{"compound": "AuCu₄O₁₀Sc₅", "space_group": "R3̄m", "method": "HSE06", "magnetic moment per atom [μ_B/atom]": 0.00}